Compound, Space group, System, Functional, Remark, Result
Ti2MnFe, Fm-3m, -, DFT (r2SCAN), the magnetic order is undecided, net magnetization 0.5 μB per atom
Sm2CrO6, C2/c, temperature: 600, "Boltzmann equation in PET-OMat, on a structure that the potential relaxed and DFT didn't", -, MLIP-predicted mean relative line width of the phonon modes at 600 K from the Peierls-Boltzmann equation 8.91 %